Compound	Symmetry	Case	Functional	Remark	Result
monoclinic HfO₂	P2₁/c	La_Hf-Sc_Hf complex, charge -1, spin 1/2, about C1 symmetry, nucleus: Sc with 7 O at 2.03 to 2.63 Å, part of the defect, 2.04 Å from the atom with the most spin	HSE	transition-metal guests' couplings missed their lab check; this charge is never the stable one	isotropic component of the ⁴⁵Sc hyperfine interaction -12.4 MHz; ⁴⁵Sc dipolar hyperfine coupling constant T (A∥ = a_iso + 2T) 0.92 MHz
Si(100)-(2×1), with one H on each dimer atom	-	band of the bend of CH bonded to two C and Hf (mixed with the C-C stretch of CH bonded to two C and Hf; the highest in wavenumber of 6 such; one mode per cell) at the reacting site after the step Si-H* + Hf(MeCp)2Me(OMe) → Si-Hf(MeCp)2(OMe)* + CH4, 1.2 nm² cell	rev-vdW-DF2	not checked against measurements; the product may have lower forms	surface-normal component of the infrared intensity per cell 0.0 km/mol
RuTi	Pm3̄m	Ni_Ti defect	PBEsol on r2SCAN geometries	not checked against measurements	Ni impurity formation energy, referenced to bulk Ni and bulk Ti 2.21 eV
aqueous cleavage of the Ge-Si bond of Ge(OH)2-Si on an edge of a ten-atom cage cut from silicon and capped with H, as on a (100) face, with Si elsewhere (a cluster model of SiGe) by water	-	model with 3 extra explicit waters, reacting directly in pure water without forming an adduct	ωB97M-V/C-PCM//B3LYP-D4	this method missed its lab check; rough, as its top isn't a saddle; ωB97M-V's barriers for Ge and SiGe are far above those from measured etch rates	maximum Gibbs energy rise from the reactants or any minimum to a later transition state at 25 °C 137.5 kJ mol⁻¹; log₁₀(k_TST/s⁻¹) per bond (pure H₂O, 25 °C) -11.3
wurtzite GaN co-doped with Ca (4.17% of cation sites) and Ge (4.17% of cation sites)	-	fully relaxed, single Ga₄₄Ca₂Ge₂N₄₈ SQS	r2SCAN+rVV10	-	mean Born effective charge of nitrogen at right angles to the c axis -2.64 e; mean Born effective charge of nitrogen parallel to the c axis -2.77 e
gas-phase dissociative ionization e⁻ + MnCp(CO)2(OH2) → MnCp(CO)2⁺ + H2O + 2 e⁻	-	-	r2SCAN-D4//ωB97X-D3(BJ)	not checked against measurements; a ground state's spin is unsure	thermodynamic threshold energy at 0 K 7.84 eV
wurtzite GaN	P63mc	Be on Ga's site next to a vacancy of Ga, charge -2, spin 1, about C1 symmetry, nucleus: Ga with 4 N at 1.92 to 1.96 Å, 5.23 Å from the atom with the most spin	HSE	the isotropic part lacks core polarization	⁶⁹Ga A-tensor eigenvalue of least magnitude -49.8 MHz; intermediate-magnitude principal value of the ⁶⁹Ga hyperfine tensor -51.2 MHz; largest-magnitude principal value of the ⁶⁹Ga hyperfine tensor -51.4 MHz
gaseous SiF(OH)2	-	name: fluorodihydroxosilicon	binary-encounter-Bethe (BEB) theory on G0W0 levels//ωB97X-D3(BJ)	this method missed its lab check	peak electron-impact TICS 7.71 Å²
borosilicate glass (BSG) with 4 B atoms per 15 Si atoms (Si₃₀B₈O₇₂ cell)	-	reaction B-O + H2 → B-H + H-O of one molecule with one B-O bond, one representative bond, r = 1.36 Å, attacked atom B (neighbors O ×3), leaving atom O (neighbors B ×1, Si ×1, bond angle 149°)	rev-vdW-DF2 on r2SCAN+rVV10 geometries	barely checked against measurements; the glass is a bond-switching model; probably about 0.2 eV too low, to judge by coupled cluster on molecules	transition-state energy relative to the gas-phase molecule and pristine glass 1.97 eV; barrier height from the molecule's lowest-energy configuration adjacent to the bond 2.06 eV
GaP (F-43m) with 6.25% of the P atoms replaced by Se (1.5×10²¹ cm⁻³)	-	without spin-orbit coupling, periodic arrangement of neutral dopant atoms, undoped bulk r2SCAN cell dimensions	HSE06 on r2SCAN geometries	this method missed its lab check	computed band-gap change ΔEg for jellium electron doping of the pure host to the same carrier concentration -0.061 eV
anatase cell of 16 TiO₂ units with 1 Zn and 2 Sb occupying Ti positions	-	minimum-energy configuration among those examined, no residual stress, sp. gr. C2, anatase parent-cell axes (a ≤ b), monodomain at constant strain and 0 K	r2SCAN+rVV10 with PBEsol's Born charges and ε∞	this method missed its lab check	avg. static dielectric constant κ 37.8; zero-frequency relative permittivity along a 45.3; static εr along b 45.3; c-axis static κ 22.9
α-cristobalite SiO₂(101) surface with 4.9 single silanol groups per nm²	-	C atom (in a molecule with no bond to the surface; bonded to 3 H and Si; one of 2 alike) of intact adsorbed SiMe2(OMe)2, θ = 0.61 nm⁻²	PBEsol ΔSCF on r2SCAN+rVV10 geometries	its lab check passed, but had no case like this	BE(C 1s) relative to E_vac of the surface prior to adsorption (single-line experimental calibration) 290.11 eV